Crystal	Space group	Case	lab value	Method	Remark	Result
tetragonal SrCdTi2N4	No. 99	-	-	WC	doubtful: the gap is so narrow that the bands may be inverted	hole effective mass (harmonic mean over directions) 0.391 m0
rhombohedral antimony telluride	No. 166	-0.75% biaxial strain in the (10-10) plane	-	rev-vdW-DF2	-	volume 31.8 A^3/atom
tetragonal Mn2Nb5	No. 139	-	-	SevenNet-0 (machine-learned potential)	-	C44 26.59 GPa; ν (Hill average) 0.436; v_L (polycrystal) 5.093 km/s; polycrystalline shear wave velocity 1.719 km/s; Debye temperature from elastic wave velocities 229.6 K
orthorhombic Sn2Cd3Se2Te3	No. 44	-	-	PET-OMAD-S (machine-learned potential)	-	E_form -0.34 eV/atom
La3Ag2NiSn3	P-62m	-	-	HSE06	without LO-TO splitting	highest Γ-point phonon frequency 163 cm^-1
tetragonal Ti5Co4Pt	No. 123	-	-	optB86b-vdW	-	density of states N(E) averaged over approximately E_F ± 0.2 eV 1.270 states/eV per atom; spin polarization near the Fermi level 4.18 %; largest local magnetic moment (spin contribution) 0.507 μ_B
hexagonal HfIrSn	No. 189	-	-	mBEEF	-	density of states N(E) averaged over approximately E_F ± 0.2 eV 0.198 states/eV per atom
monoclinic Ir4Mn	No. 12	-	-	PBEsol	-	distance from manganese to the closest atom in its first coordination shell 2.574 Å; largest Mn–ligand distance in the first coordination shell 2.691 Å
tetragonal TaAsSe	No. 129	-	-	r2SCAN	-	E_form -0.25 eV/atom
monoclinic Ni2AuAgIn4	No. 10	-	-	r2SCAN+rVV10	-	volume 19.5 A^3/atom
Sr2CuZn2Sb3	P63/mmc	at 0.5 GPa	-	PBEsol	-	volume 25.7 A^3/atom
monoclinic C6H8N2O2	No. 14	+2% biaxial strain in the (010) plane, other dimensions held	-	HSE06+D3	-	calculated band gap 3.29 eV
Al3N2As	Cmc21	+1.5% biaxial strain in the (001) plane	-	LDA	-	calculated band gap 1.73 eV
trigonal Mg3Nb6O11	No. 164	-1.5% biaxial strain in the (0001) plane	-	HSE06	-	calculated smallest valence-to-conduction band gap at the same k-point 1.691 eV; energy relative to the unstrained structure 6.977 meV/atom; average in-plane stress (tensile positive) -6.158 GPa
trigonal Mn6CN2	No. 162	at 10 GPa	-	PBEsol	-	lattice parameter along the a axis 4.664 Å; c-axis lattice parameter 4.299 Å; crystal density 7.581 g/cc; mean nearest-neighbour distance 1.892 Å; distance from manganese to the closest atom in its first coordination shell 1.890 Å; largest Mn–ligand distance in the first coordination shell 1.905 Å
CsCl-type TiIr	-	at 4 GPa	-	r2SCAN+rVV10	doubtful	Fermi velocity averaged over the Fermi surface 2.971 10⁵ m/s
orthorhombic SrTaNO2	No. 46	-3% biaxial strain in the (001) plane	unstrained SrTaNO2 (I4/mcm): optical gap = 2.1 eV (powder, diffuse reflectance onset)	HSE06	-	calculated band gap 1.83 eV
triclinic MnPd4	No. 2	+1% uniaxial strain along [010]	-	PBEsol	-	net magnetization 0.00 Bohr magnetons per atom
monoclinic 2,5-dithiobiurea	No. 14	-	-	HSE06+D3	-	d_avg (S site to first-shell neighbours) 1.674 Å
rhombohedral Sr4N2FBr	No. 166	-	-	HSE06	-	calculated smallest valence-to-conduction band gap at the same k-point 2.814 eV
cubic Sr6N2BiP	No. 225	-	-	PET-OMAD-S+D3(BJ) (machine-learned potential)	-	E_form -1.01 eV/atom
Ni4Pd3In3	P2/m	on the lattice of Ni4Cu3In3	-	r2SCAN	-	density of states N(E) averaged over approximately E_F ± 0.2 eV 0.606 states/eV per atom
Pb5HgS6	C2/m	+0.8% biaxial strain in the (001) plane	-	HSE06	-	calculated band gap 1.08 eV
orthorhombic indium monosulfide	No. 58	-3% uniaxial strain along [100]	unstrained InS (orthorhombic, Pnnm): electron mass = 0.4 m_e	PBEsol	doubtful: it relaxed to a cell whose proportions differ from the given one's by over 8%	electron band mass 0.22 m0